Hf4N5 in I4/m
functional: r2SCAN+rVV10
crystallographic density D_x: 11.62 g/cm³
cohesive energy (E_coh): 7.56 eV/atom
D(E_F): 0.16 per eV per atom

GaZnAg in F-43m, #216
functional: DFT (r2SCAN)
magnetization M: 0.00 Bohr magnetons per atom

SbBF8 in Cmcm, #63
functional: G0W0@r2SCAN
one-shot GW band gap: 10.07 eV

ZnPd3 in Pm-3m, #221
functional: DFT (r2SCAN)
magnetization M: 0.00 Bohr magnetons per atom

BiLuS3 in R3c, #161
functional: DFT (r2SCAN)
magnetization M: 0.00 Bohr magnetons per atom

GaMgLiF6 in P4_2nm, #102, gap: HSE06, wavelength: 589, thickness: 500
functional: r2SCAN+rVV10 with independent particles and HSE06's gap, at 589 nm
refractive index n at 589 nm (below the direct band gap): 1.42
birefringence at 589 nm (if below the direct band gap): 0.019

Hf5Zr2N2 in C2/m
functional: DFT-PBEsol
ΔE_f: -0.84 eV/atom

Zr5O2 in C2/c, #15
functional: r2SCAN+rVV10
magnetization M: 0.00 Bohr magnetons per atom

HgPd23Sb12Te12 in R3, #146
functional: DFT (r2SCAN)
V/N: 21.5 Å³/atom

Li2SiF6 in P321
functional: r2SCAN+rVV10
crystallographic density D_x: 3.05 g/cm³
decomposition energy (negative if stable): -89 meV/atom
cohesive energy (E_coh): 4.91 eV/atom
experiment: density = 2.914 g/cm³ (trigonal, X-ray density)

β-Y2Si2O7 in C2/m, interstitial C
functional: r2SCAN, against HSE06's band edges
defect donor level below the conduction band edge: 3.38 eV
acceptor level above the VBM: 4.05 eV
depth of the deepest CTL from the closest band edge: 3.22 eV

ordered CuIn0.5Al0.5Te1.875S0.125 in P1, #1
functional: DFT (r2SCAN)
ΔE_f: -0.41 eV/atom

GdK3I6 in C2, #5
functional: r2SCAN+rVV10
shear modulus G: 4 GPa
modulus of elasticity: 11 GPa

Bi2OS2 in P4/nmm, #129, Li at an interstitial site (Li_i)
functional: a hydrogen-like model (on r2SCAN+rVV10's band mass)
remark: a hydrogen-like estimate
defect donor level below the conduction band edge: 0.00 eV
depth of the deepest CTL from the closest band edge: 0.00 eV

SnAg7Ba8Te8F8 in F222, #22
functional: r2SCAN+rVV10
remark: the magnetic order is undecided
site magnetic moment (max.): 0.14 μB
saturation magnetization: 0.00 T

Ba2F5 in Ibam, #72
functional: r2SCAN+rVV10
elongation of the equilibrium crystal shape: 1.027
Wulff shape flatness: 1.11
mean surface energy of the equilibrium morphology: 0.54 J/m²
ΔE_f (5 nm particle): -3.557 eV/atom
particle sphericity from the Wulff construction: 0.95